Computed values

With LAK, we obtain for Pt<sub>3</sub>PdGe<sub>2</sub>Si<sub>2</sub> (Pm) a density of states within about 0.2 eV of the Fermi energy of 0.231 states/eV per atom. Calculations on Sb<sub>2</sub>V<sub>2</sub>P<sub>3</sub>Cl<sub>3</sub> (Pmm2) (pressure: 2 GPa) with r2SCAN yield a density of states within about 0.2 eV of the Fermi energy of 0.463 states/eV per atom, a spin polarisation near the Fermi level of 57.35 % and a largest local magnetic moment (spin contribution) of 1.964 μ_B.